Computed values

Fe5 Ge1 Y3 [Imma] / DFT (PBE) / lattice constant a: 6.695 Å / lattice constant b: 12.90 Å / lattice constant c: 7.393 Å
Ag1 B2 C2 Li1 [Imm2] / DFT (PBEsol) / lattice constant a: 2.772 Å / lattice constant b: 15.97 Å / lattice constant c: 4.813 Å / density: 5.002 g/cm³ / mean distance to the nearest neighbour: 1.893 Å
Rb2Bi2Co2O7 [C2/m] / PBE+U / lattice constant a: 10.27 Å / lattice constant b: 6.073 Å / lattice constant c: 8.636 Å / β of the conventional cell: 92.70 °
CsNiSnO4 [P21] / PBE+U / lattice constant a: 5.731 Å / lattice constant b: 9.866 Å / lattice constant c: 5.736 Å / β of the conventional cell: 119.9 °
Hf1 S8 Sn3 [R3̄m], -1.5% uniaxial deformation along [11̄00] / DFT (PBE) / lattice constant a: 7.390 Å / lattice constant c: 18.15 Å / density: 4.547 g/cm³ / mean distance to the nearest neighbour: 2.579 Å / shortest distance from Hf to its first shell of neighbours: 2.571 Å / longest distance from Hf to its first shell of neighbours: 2.579 Å
Ge1 Ni2 Pd2 Si3 [Pm], under biaxial strain of -0.5% in the (001) plane / DFT (PBEsol) / lattice constant a: 5.367 Å / lattice constant b: 3.388 Å / lattice constant c: 5.939 Å / density: 7.490 g/cm³ / mean distance to the nearest neighbour: 2.343 Å / shortest distance from Ge to its first shell of neighbours: 2.327 Å
Ge1 Pd1 Pt1 [Amm2] / DFT (PBEsol) / lattice constant a: 3.549 Å / lattice constant b: 11.43 Å / lattice constant c: 6.660 Å / density: 13.80 g/cm³ / mean distance to the nearest neighbour: 2.503 Å / shortest distance from Pd to its first shell of neighbours: 2.443 Å
O9 Pb3 Ti1 Zr2 [Pm], under biaxial strain of +2% in the (001) plane / DFT (PBEsol) / lattice constant a: 4.302 Å / lattice constant b: 4.132 Å / lattice constant c: 11.94 Å / density: 7.793 g/cm³ / mean distance to the nearest neighbour: 2.056 Å / shortest distance from O to its first shell of neighbours: 1.750 Å
Cd2 Se1 Te1 [P4̄m2] / r2SCAN meta-GGA / lattice constant a: 4.495 Å / lattice constant c: 6.325 Å / density: 5.606 g/cm³ / mean distance to the nearest neighbour: 2.717 Å / shortest distance from Se to its first shell of neighbours: 2.685 Å / longest distance from Se to its first shell of neighbours: 2.685 Å
Al1 Ga3 N4 [P3m1], -0.75% uniaxial deformation along [112̄0] / DFT (PBEsol) / lattice constant a: 3.164 Å / lattice constant c: 10.30 Å / density: 5.461 g/cm³ / mean distance to the nearest neighbour: 1.922 Å / shortest distance from Ga to its first shell of neighbours: 1.933 Å / longest distance from Ga to its first shell of neighbours: 1.959 Å
C3 Hf2 Ta1 [C2/m], ordered C2/m structure with 50% unlike-atom pairs / r2SCAN meta-GGA / lattice constant a: 16.79 Å / lattice constant b: 3.234 Å / lattice constant c: 5.594 Å / density: 13.31 g/cm³ / mean distance to the nearest neighbour: 2.266 Å / β of the conventional cell: 109.4 °
Cu2 Ge1 Pb1 S4 [I4̄], under biaxial strain of -2.4% in the (001) plane / r2SCAN meta-GGA / lattice constant a: 5.401 Å / lattice constant c: 11.73 Å / density: 5.193 g/cm³ / mean distance to the nearest neighbour: 2.341 Å / shortest distance from Cu to its first shell of neighbours: 2.338 Å / longest distance from Cu to its first shell of neighbours: 2.341 Å